NiYB4 in I4/mmm | r2SCAN | nearest neighbours (B–B) 1.68 Å | nearest neighbours (Ni–B) 2.07 Å | nearest neighbours (Y–B) 2.76 Å
Fe5Ni in P4/mmm | r2SCAN | mean Bader basin volume (Fe) 11.8 Å³ | mean Bader basin volume (Ni) 11.5 Å³
La3PtIn in C2/m | r2SCAN | mean Bader basin volume (La) 28.3 Å³ | mean Bader basin volume (Pt) 34.8 Å³ | mean Bader basin volume (In) 42.1 Å³
La4CaTe5 in I4/mmm | r2SCAN+rVV10 | mean Bader charge (Ca) 1.45 e | mean Bader charge (La) 1.50 e | mean Bader charge (Te) -1.49 e
CoTlCl4 in P-1 | r2SCAN+U+rVV10 | nearest neighbours (Co–Cl) 2.18 Å | nearest neighbours (Tl–Cl) 3.16 Å
NpHgSrI6 in P312 | r2SCAN+rVV10 | hole mass (in the ab plane) 1.4 m_e | hole mass (along c) 3.3 m_e
CrYSbO6 in P-31c | r2SCAN+U | site moments (Cr) 1.74 μB
HfB in Cmcm | r2SCAN (remark: metallic, and in good metals electrons carry most of the heat) | electronic thermal conductivity by Wiedemann Franz at 300 K 42 W/(m K) | bulk over shear modulus 1.15 | longitudinal sound speed 6.00 km/s | transverse sound speed 3.80 km/s | mean sound speed 4.18 km/s | Debye temperature 531 K | minimum lattice thermal conductivity 1.4 W/(m K)